trigonal C2 Si1 W1 (11-20) (P3m1), 7.7 Å film by r2SCAN → work function 4.59 eV
Ga2Al2SbAs3 (R3m) by WC → calculated band gap 0.00 eV